With r2SCAN, we obtain for lanthanum incorporated on the silicon sublattice (LaSi) in CN$_{4}$Si$_{2}$ in Aea2, no. 41 (remark: this charge state isn't settled) a minimum La–N interatomic distance in charge state -3 of 2.20 Å and a La off-site displacement, q = -3 of 1.09 Å.